Formula	Case	Method	Remark	Result
reaction chd* → cyclo[CH2CHCHCHCHCH]* + H* on Si-terminated C49-TiSi2(021) (axes a < c < b)	chd: 1,3-cyclohexadiene	harmonic transition-state theory on r2SCAN+rVV10//rev-vdW-DF2	the same calculation in rev-vdW-DF2 missed its lab check on barriers	log10 of the forward rate constant in s⁻¹ (200 °C) 3.3; log10 of the forward rate constant in s⁻¹ (300 °C) 5.1; log10 of the forward rate constant in s⁻¹ (400 °C) 6.3; log10 of the reaction probability per collision from the gas (300 °C) -0.1
reaction Mo(N(CH3)2)* + O* → Mo(CH3NCH2)* + OH* on Mo(110)	-	harmonic transition-state theory on r2SCAN+rVV10//rev-vdW-DF2	the same calculation in rev-vdW-DF2 missed its lab check on barriers	log10 of the forward rate constant in s⁻¹ (200 °C, per site at unit coverages) -1.9; log10 of the forward rate constant in s⁻¹ (300 °C, per site at unit coverages) 0.6; log10 of the forward rate constant in s⁻¹ (400 °C, per site at unit coverages) 2.4; log10 of the backward rate constant in s⁻¹ (300 °C, per site at unit coverages) 3.3
reaction Al(C2H5)2(acac)* → Al(C2H5)(acac)* + C2H5* on Al/Ir-terminated IrAl(110)	acac: acetylacetonate	harmonic transition-state theory on optB88-vdW//rev-vdW-DF2	the same calculation in rev-vdW-DF2 missed its lab check on barriers; a bond is so stretched that an adsorbate may be little more than its pieces	log10 of the forward rate constant in s⁻¹ (200 °C) 9.7; log10 of the forward rate constant in s⁻¹ (300 °C) 10.4; log10 of the forward rate constant in s⁻¹ (400 °C) 10.8
CH2N(ads) → HCN(ads) + H(ads) on the Ru(0001) surface	-	harmonic transition-state theory on RPBE//rev-vdW-DF2	-	log10 of the forward rate constant in s⁻¹ (200 °C) 4.3; log10 of the forward rate constant in s⁻¹ (300 °C) 5.9; log10 of the forward rate constant in s⁻¹ (400 °C) 7.0; log10 of the backward rate constant in s⁻¹ (300 °C, per site at unit coverages) 6.3
Ir(111) surface reaction step Zn(C2H5)(s) + IrF6(s) → Zn(C2H5)F(s) + IrF5(s), with (s) denoting an adsorbed surface species	-	harmonic transition-state theory on RPBE//rev-vdW-DF2	a lower minimum lies just before the saddle	log10 of the forward rate constant in s⁻¹ (200 °C, per site at unit coverages) 2.6; log10 of the forward rate constant in s⁻¹ (300 °C, per site at unit coverages) 4.4; log10 of the forward rate constant in s⁻¹ (400 °C, per site at unit coverages) 5.7
decomposition of adsorbed CH3CH(CH3)NCHCHNC(CH2)CH3 to adsorbed CH3CH(CH3)NCHCHN and adsorbed CH3CCH2 on Ni/Si-terminated NiSi(111)	-	harmonic transition-state theory on rev-vdW-DF2	this method missed its lab check on barriers	log10 of the forward rate constant in s⁻¹ (200 °C) 0.1; log10 of the forward rate constant in s⁻¹ (300 °C) 2.5; log10 of the forward rate constant in s⁻¹ (400 °C) 4.2; log10 of the backward rate constant in s⁻¹ (300 °C, per site at unit coverages) -1.4; log10 of the reaction probability per collision from the gas (300 °C) 0.0
WF6* + SiCl3* → WF5* + SiCl3F* on tetragonal WSi2(112) (Si termination)	-	harmonic transition-state theory on optB88-vdW//rev-vdW-DF2	the same calculation in rev-vdW-DF2 missed its lab check on barriers; a much lower path may exist; further bonds break past the saddle	log10 of the forward rate constant in s⁻¹ (200 °C, per site at unit coverages) -5.5; log10 of the forward rate constant in s⁻¹ (300 °C, per site at unit coverages) -2.4; log10 of the forward rate constant in s⁻¹ (400 °C, per site at unit coverages) -0.2; log10 of the backward rate constant in s⁻¹ (300 °C, per site at unit coverages) -1.3
the reaction Si(CH3)2(N(C(CH3)(NCH3))(CH3))* → Me-amd* + Si(CH3)2* on Cu(111)	Me-amd: N,N'-dimethylacetamidinate	harmonic transition-state theory on rev-vdW-DF2	this method missed its lab check on barriers	log10 of the forward rate constant in s⁻¹ (200 °C) 6.6; log10 of the forward rate constant in s⁻¹ (300 °C) 7.7; log10 of the forward rate constant in s⁻¹ (400 °C) 8.5; log10 of the backward rate constant in s⁻¹ (300 °C, per site at unit coverages) 10.5
the reaction Co(tmeda)Cl2* + SiI3* → Co(tmeda)Cl* + SiClI3* on Co/Si-terminated CoSi(100)	tmeda: tetramethylethylenediamine	harmonic transition-state theory on r2SCAN+rVV10//rev-vdW-DF2	the same calculation in rev-vdW-DF2 missed its lab check on barriers; the energy of spin polarization is rev-vdW-DF2's; close to its periodic image, so may depend on the cell's size; may be too high, as its change with spin is borrowed; the barrier may be too low, as DFT didn't follow the whole path; the barrier may be far too high, as the path may not begin at the reactant's lowest pose; the slab's lower magnetic state isn't used	log10 of the forward rate constant in s⁻¹ (200 °C, per site at unit coverages) -8.7; log10 of the forward rate constant in s⁻¹ (300 °C, per site at unit coverages) -4.8; log10 of the forward rate constant in s⁻¹ (400 °C, per site at unit coverages) -2.0
reaction Mo(cyclo[CCHCHCHCHCH])(C6H6)* → Mo(C6H6)* + cyclo[CCHCHCHCHCH]* on Si-terminated hexagonal MoSi2(10-11)	-	harmonic transition-state theory on optB88-vdW//rev-vdW-DF2	the same calculation in rev-vdW-DF2 missed its lab check on barriers	log10 of the forward rate constant in s⁻¹ (200 °C) 12.4; log10 of the forward rate constant in s⁻¹ (300 °C) 12.4; log10 of the forward rate constant in s⁻¹ (400 °C) 12.5; log10 of the backward rate constant in s⁻¹ (300 °C, per site at unit coverages) 5.0
the reaction AlH3* → AlH2* + H* on Al-terminated θ-CuAl2(001)	-	harmonic transition-state theory on rev-vdW-DF2	this method missed its lab check on barriers; the saddle is mainly another motion than the bond's breaking	log10 of the forward rate constant in s⁻¹ (200 °C) 9.2; log10 of the forward rate constant in s⁻¹ (300 °C) 9.9; log10 of the forward rate constant in s⁻¹ (400 °C) 10.5; log10 of the backward rate constant in s⁻¹ (300 °C, per site at unit coverages) 10.8; log10 of the reaction probability per collision from the gas (300 °C) 0.0
AlH(CH3)Cl(a) → AlH(CH3)(a) + Cl(a) on NiAl(110)-Al/Ni	-	harmonic transition-state theory on rev-vdW-DF2	this method missed its lab check on barriers	log10 of the forward rate constant in s⁻¹ (200 °C) 7.0; log10 of the forward rate constant in s⁻¹ (300 °C) 8.1; log10 of the forward rate constant in s⁻¹ (400 °C) 8.8; log10 of the backward rate constant in s⁻¹ (300 °C, per site at unit coverages) 11.3; log10 of the reaction probability per collision from the gas (300 °C) 0.0
Si2H6* + I* → SiH3SiH2* + HI* on Si-terminated Mo3Si(110)	-	harmonic transition-state theory on rev-vdW-DF2	this method missed its lab check on barriers; an adsorbate has partly split	log10 of the forward rate constant in s⁻¹ (200 °C, per site at unit coverages) -1.5; log10 of the forward rate constant in s⁻¹ (300 °C, per site at unit coverages) 1.2; log10 of the forward rate constant in s⁻¹ (400 °C, per site at unit coverages) 3.1; log10 of the backward rate constant in s⁻¹ (300 °C, per site at unit coverages) 5.7
BHCl(ads) → BCl(ads) + H(ads) on the Rh(111) surface	-	harmonic transition-state theory on rev-vdW-DF2	this method missed its lab check on barriers; the saddle is mainly another motion than the bond's breaking	log10 of the forward rate constant in s⁻¹ (200 °C) 12.6; log10 of the forward rate constant in s⁻¹ (300 °C) 12.6; log10 of the forward rate constant in s⁻¹ (400 °C) 12.7; log10 of the backward rate constant in s⁻¹ (300 °C, per site at unit coverages) 4.3
CH3I(a) → CH3(a) + I(a) on RhAl(110)-Al/Rh	-	harmonic transition-state theory on rev-vdW-DF2	this method missed its lab check on barriers	log10 of the forward rate constant in s⁻¹ (200 °C) 6.2; log10 of the forward rate constant in s⁻¹ (300 °C) 7.4; log10 of the forward rate constant in s⁻¹ (400 °C) 8.2; log10 of the backward rate constant in s⁻¹ (300 °C, per site at unit coverages) -3.0; log10 of the reaction probability per collision from the gas (300 °C) -0.4
the reaction AlBr* + H* → Al* + HBr* on W(110)	-	harmonic transition-state theory on RPBE//rev-vdW-DF2	probably too high; no saddle, and the path may rise further	log10 of the forward rate constant in s⁻¹ (200 °C, per site at unit coverages) -11.8; log10 of the forward rate constant in s⁻¹ (300 °C, per site at unit coverages) -7.2; log10 of the forward rate constant in s⁻¹ (400 °C, per site at unit coverages) -3.9; log10 of the backward rate constant in s⁻¹ (300 °C, per site at unit coverages) 13.1
dissociation of adsorbed AlClF into adsorbed AlCl and an adsorbed F atom on Al-terminated γ-TiAl(110)	-	harmonic transition-state theory on RPBE//rev-vdW-DF2	-	log10 of the forward rate constant in s⁻¹ (200 °C) 7.6; log10 of the forward rate constant in s⁻¹ (300 °C) 8.6; log10 of the forward rate constant in s⁻¹ (400 °C) 9.2; log10 of the backward rate constant in s⁻¹ (300 °C, per site at unit coverages) 11.6
CHNC(CH3)NCH(a) → CHNC(CH3)NC(a) + H(a) on CoAl(110)-Al/Co	-	harmonic transition-state theory on optB88-vdW//rev-vdW-DF2	the same calculation in rev-vdW-DF2 missed its lab check on barriers	log10 of the forward rate constant in s⁻¹ (200 °C) 10.8; log10 of the forward rate constant in s⁻¹ (300 °C) 11.2; log10 of the forward rate constant in s⁻¹ (400 °C) 11.5; log10 of the backward rate constant in s⁻¹ (300 °C, per site at unit coverages) 5.4
reaction of adsorbed NH3 with adsorbed Cl to form adsorbed NH2 and adsorbed HCl on the (110) surface of CsCl-structured RuSi terminated by both Ru and Si	-	harmonic transition-state theory on r2SCAN+rVV10//rev-vdW-DF2	the same calculation in rev-vdW-DF2 missed its lab check on barriers	log10 of the forward rate constant in s⁻¹ (200 °C, per site at unit coverages) -1.2; log10 of the forward rate constant in s⁻¹ (300 °C, per site at unit coverages) 1.0; log10 of the forward rate constant in s⁻¹ (400 °C, per site at unit coverages) 2.6; log10 of the backward rate constant in s⁻¹ (300 °C, per site at unit coverages) 11.3
reaction Rh(cyclo[CCHCHCHCH])(CO)2* → Rh(CO)2* + cyclo[CCHCHCHCH]* on Si-terminated MnP-type RhSi(011) (axes b < a < c)	-	harmonic transition-state theory on rev-vdW-DF2	this method missed its lab check on barriers	log10 of the forward rate constant in s⁻¹ (200 °C) 6.8; log10 of the forward rate constant in s⁻¹ (300 °C) 7.9; log10 of the forward rate constant in s⁻¹ (400 °C) 8.7; log10 of the backward rate constant in s⁻¹ (300 °C, per site at unit coverages) 4.7
elementary step Al(CH3)2ClI* + * → Al(CH3)2I* + Cl* on Al3Ti(110) with Al termination	-	harmonic transition-state theory on RPBE//rev-vdW-DF2	a lower path, on which other bonds change too, may exist	log10 of the forward rate constant in s⁻¹ (200 °C) 5.2; log10 of the forward rate constant in s⁻¹ (300 °C) 6.5; log10 of the forward rate constant in s⁻¹ (400 °C) 7.5
elementary step CH3C(CH)O* + * → CH3C(C)O* + H* on RuAl(100) with Al termination	-	harmonic transition-state theory on optB88-vdW//rev-vdW-DF2	the same calculation in rev-vdW-DF2 missed its lab check on barriers; a much lower path may exist	log10 of the forward rate constant in s⁻¹ (200 °C) -3.6; log10 of the forward rate constant in s⁻¹ (300 °C) -0.8; log10 of the forward rate constant in s⁻¹ (400 °C) 1.2; log10 of the backward rate constant in s⁻¹ (300 °C, per site at unit coverages) 1.5
decomposition of adsorbed CH2C to adsorbed CHC and adsorbed H on silicon-terminated HfSi(210) (indexed with b < c < a)	-	harmonic transition-state theory on r2SCAN+rVV10//rev-vdW-DF2	the same calculation in rev-vdW-DF2 missed its lab check on barriers	log10 of the forward rate constant in s⁻¹ (200 °C) 2.5; log10 of the forward rate constant in s⁻¹ (300 °C) 4.3; log10 of the forward rate constant in s⁻¹ (400 °C) 5.6; log10 of the backward rate constant in s⁻¹ (300 °C, per site at unit coverages) 8.2
dissociation of adsorbed TaBr into adsorbed Ta and Br on Si-terminated TaSi2(10-12)	-	harmonic transition-state theory on r2SCAN+rVV10//rev-vdW-DF2	the same calculation in rev-vdW-DF2 missed its lab check on barriers	log10 of the forward rate constant in s⁻¹ (200 °C) -3.9; log10 of the forward rate constant in s⁻¹ (300 °C) -1.1; log10 of the forward rate constant in s⁻¹ (400 °C) 0.9; log10 of the backward rate constant in s⁻¹ (300 °C, per site at unit coverages) 10.1
elementary step Ta(CO)2* + * → Ta(CO)* + CO* on Al-terminated Al3Ta(110)	-	harmonic transition-state theory on rev-vdW-DF2	this method missed its lab check on barriers	log10 of the forward rate constant in s⁻¹ (200 °C) -2.5; log10 of the forward rate constant in s⁻¹ (300 °C) 0.2; log10 of the forward rate constant in s⁻¹ (400 °C) 2.0; log10 of the backward rate constant in s⁻¹ (300 °C, per site at unit coverages) 9.7
HCO* -> CH* + O* on PtSi(011) with Si termination, in the b < a < c setting	-	harmonic transition-state theory on optB88-vdW//rev-vdW-DF2	the same calculation in rev-vdW-DF2 missed its lab check on barriers	log10 of the forward rate constant in s⁻¹ (200 °C) 1.1; log10 of the forward rate constant in s⁻¹ (300 °C) 3.3; log10 of the forward rate constant in s⁻¹ (400 °C) 4.9
reaction CH* → C* + H* on Al/Sc-terminated Al3Sc(111) precovered with 14.6 N per nm²	1.16 nm² cell	harmonic transition-state theory on RPBE//rev-vdW-DF2	the surface itself rearranges; the layer rearranges into a lower form than its reference; the layer has a lower arrangement that the search missed; the barrier may be too high, as the path starts above the reactants' lowest state; counts from the reactant's rearranged layer; may include a further rebuilding of the surface	log10 of the forward rate constant in s⁻¹ (200 °C) -8.2; log10 of the forward rate constant in s⁻¹ (300 °C) -4.4; log10 of the forward rate constant in s⁻¹ (400 °C) -1.8
dissociation of SiHOC(CH3)(CHC(CH3)(O))* into acac* and SiH* on Si-terminated NiSi2(111)	acac: acetylacetonate	harmonic transition-state theory on r2SCAN+rVV10//rev-vdW-DF2	the same calculation in rev-vdW-DF2 missed its lab check on barriers	log10 of the forward rate constant in s⁻¹ (200 °C) -0.8; log10 of the forward rate constant in s⁻¹ (300 °C) 1.8; log10 of the forward rate constant in s⁻¹ (400 °C) 3.6; log10 of the backward rate constant in s⁻¹ (300 °C, per site at unit coverages) 6.6
conversion of adsorbed CHCHCHCHCHO and adsorbed oxygen into adsorbed CCHCHCHCHO and adsorbed OH on Ni(111)	-	harmonic transition-state theory on rev-vdW-DF2	this method missed its lab check on barriers	log10 of the forward rate constant in s⁻¹ (200 °C, per site at unit coverages) 0.3; log10 of the forward rate constant in s⁻¹ (300 °C, per site at unit coverages) 2.5; log10 of the forward rate constant in s⁻¹ (400 °C, per site at unit coverages) 4.1; log10 of the backward rate constant in s⁻¹ (300 °C, per site at unit coverages) 4.1
reaction NH2* + NH* → NH3* + N* on N/Ti-terminated TiN(100)	-	harmonic transition-state theory on optB88-vdW//rev-vdW-DF2	the same calculation in rev-vdW-DF2 missed its lab check on barriers	log10 of the forward rate constant in s⁻¹ (200 °C, per site at unit coverages) 0.5; log10 of the forward rate constant in s⁻¹ (300 °C, per site at unit coverages) 2.4; log10 of the forward rate constant in s⁻¹ (400 °C, per site at unit coverages) 3.7
reaction Pt(acac)* → Pt* + acac* on Pt(111)	acac: acetylacetonate	harmonic transition-state theory on r2SCAN+rVV10//rev-vdW-DF2	the same calculation in rev-vdW-DF2 missed its lab check on barriers	log10 of the forward rate constant in s⁻¹ (200 °C) 5.9; log10 of the forward rate constant in s⁻¹ (300 °C) 7.1; log10 of the forward rate constant in s⁻¹ (400 °C) 7.9; log10 of the backward rate constant in s⁻¹ (300 °C, per site at unit coverages) 11.2
reaction Ti(N(CH3)2)2(Cp)* → Ti(N(CH3)2)(Cp)* + N(CH3)2* on Si-terminated TiSi(210) (axes b < c < a)	-	harmonic transition-state theory on rev-vdW-DF2	this method missed its lab check on barriers	log10 of the forward rate constant in s⁻¹ (200 °C) 10.3; log10 of the forward rate constant in s⁻¹ (300 °C) 10.9; log10 of the forward rate constant in s⁻¹ (400 °C) 11.3; log10 of the backward rate constant in s⁻¹ (300 °C, per site at unit coverages) 8.3